Q: What does the study of a defect (r2SCAN, against HSE06's band edges) give for the Ni_{Al} defect in ordered CuAlSe1.5S0.5 (C2)?
A: The defect formation energy at mid-gap under the most favorable growth conditions is 0.11 eV.

Task: estimate the the study of a defect (r2SCAN, against HSE06's band edges) result for Zn on Si's site in 24R-SiC (R3m).
Answer: defect formation energy at mid-gap under the most favorable growth conditions 3.69 eV

Q: What does the study of a defect (r2SCAN, against HSE06's band edges) give for the Ru_{Ta} defect in L-LiTa3O8?
A: The defect formation energy at mid-gap under the most favorable growth conditions is 1.00 eV.

Q: What does the study of a defect (r2SCAN, against HSE06's band edges) give for the Pt_{Hf} defect in Hf2(CN2)N2 (P-3m1)?
A: The defect formation energy at mid-gap under the most favorable growth conditions is 4.26 eV.

Task: estimate the the study of a defect (r2SCAN, against HSE06's band edges) result for the V_{O} defect in double perovskite La2MgGeO6.
Answer: defect formation energy at mid-gap under the most favorable growth conditions 1.57 eV

Q: What does the study of a defect (r2SCAN+rVV10, against HSE06's band edges) give for the Mg_{i} defect in clausthalite (PbSe)?
A: The defect formation energy at mid-gap under the most favorable growth conditions is 1.07 eV and the formation energy of the interstitial with the Fermi level at midgap, referenced to the pure element is -0.54 eV.

Q: What does the study of a defect (r2SCAN, against HSE06's band edges, with one trapped carrier's self-interaction removed) give for the K_{Pb} defect in Pb3TiO5 (P21)?
A: The defect formation energy at mid-gap under the most favorable growth conditions is -0.01 eV.

Task: estimate the the study of a defect (r2SCAN, against HSE06's band edges) result for the F_{i} defect in SrZn2O3 (Immm).
Answer: defect formation energy at mid-gap under the most favorable growth conditions 1.74 eV and formation energy of the interstitial with the Fermi level at midgap, referenced to the pure element -2.16 eV